Computed values

As2 In1 K1 O7 (P-1, no. 2)
functional: DFT-r2SCAN
mean Bader charge (K): 0.90 e
mean Bader charge (In): 2.09 e
mean Bader charge (As): 2.83 e
mean Bader charge (O): -1.24 e

Ca-La-Zn compound CaLa<sub>2</sub>Zn (P4/mmm, no. 123)
functional: DFT-r2SCAN
plasma frequency: 2.88 eV
rms Fermi velocity: 3.21 ×10⁵ m/s
resistivity times mean free path: 20.7 ×10⁻¹⁶ Ω m²
lowest plasma frequency: 2.88 eV
highest plasma frequency: 2.89 eV
resistivity times mean free path along best axis: 19.9 ×10⁻¹⁶ Ω m²

Li1 Nb1 O24 P6 Ti3 (R3, no. 146)
functional: DFT-r2SCAN
electrons per atom (filled shells, Ti 3d): 1.9
band centre from the valence band top (filled shells, Ti 3d): -3.90 eV
electrons per atom (filled shells, Nb 4d): 2.5
band centre from the valence band top (filled shells, Nb 4d): -4.78 eV
electrons per atom (filled shells, P 3p): 1.0
band centre from the valence band top (filled shells, P 3p): -5.18 eV

Pd<sub>5</sub>AlSb (palladium aluminum antimonide) (P4/mmm, no. 123), 121Sb Mössbauer spectroscopy
functional: DFT-r2SCAN
isomer shift against InSb (Sb): 1.84 mm/s
quadrupole coupling (Sb): 3.15 mm/s
field gradient Vzz (Sb): -7.18 ×10²¹ V/m²
field gradient's asymmetry (Sb): 0.00

CaYCu3 (Cmcm)
functional: DFT-r2SCAN
field gradient Vzz (Ca): -0.32 ×10²¹ V/m²
field gradient's asymmetry (Ca): 0.29
quadrupole coupling size (Ca): 0.319 MHz
highest NQR line (Ca): 0.068 MHz
field gradient Vzz (Y): -3.27 ×10²¹ V/m²
field gradient's asymmetry (Y): 0.05

YSc<sub>2</sub>Ni<sub>4</sub>Si<sub>4</sub> (yttrium scandium nickel silicide) (Immm, no. 71)
functional: DFT-r2SCAN
states at the Fermi level per eV per atom of its element (Y 4d): 0.61
states at the Fermi level per eV per atom of its element (Sc 3d): 0.42
states at the Fermi level per eV per atom of its element (Ni 3d): 0.37
states at the Fermi level per eV per atom of its element (Si 3p): 0.24

Y-Mg-Pt-Zn compound YMgPt<sub>2</sub>Zn<sub>2</sub> (P-3m1, no. 164)
functional: DFT-r2SCAN
nearest neighbours (Pt–Zn): 2.52 Å
nearest neighbours (Mg–Zn): 2.83 Å
nearest neighbours (Y–Pt): 3.11 Å

RbLiZnS2 (I-4m2)
functional: DFT-r2SCAN
volume: 21.6 Å³ per atom

Se3 Sn2 Te1 (Pm, no. 6)
functional: r²SCAN+rVV10
elastic constant (C46): 1.2 GPa

C<sub>16</sub>H<sub>19</sub>NO<sub>3</sub>S (P1, no. 1)
functional: r²SCAN+rVV10
electron density of states mass: 6.6 m_e
effective density of conduction states at 300 K: 4.3e+20 per cm³
distance to the next conduction band: 0.02 eV
hole mass: 10 m_e
hole density of states mass: 11 m_e
effective density of valence states at 300 K: 9.4e+20 per cm³

CaYPd4Al2 (P-6m2)
functional: DFT-r2SCAN
interband ε2 (3 eV): 7.9
interband ε2 (5 eV): 4.2

Ta-Fe-Ga compound Ta<sub>4</sub>FeGa (P4/mcc, no. 124)
functional: DFT-r2SCAN
electrons per atom (filled shells, Ga 4p): 2.6
band centre from the Fermi level (filled shells, Ga 4p): -3.35 eV